Computed values

DFT (PBEsol) gives W diffusion along the Σ3 (112)[1-10] symmetric tilt grain boundary in bcc Mo (remark: the same calculation in r2SCAN missed its lab check) a relative energy of substitutional W, referenced to the most stable W state there of 0.00 eV and a relative energy of the substitutional W–vacancy pair on Mo sites, referenced to the most stable W state there of 2.68 eV.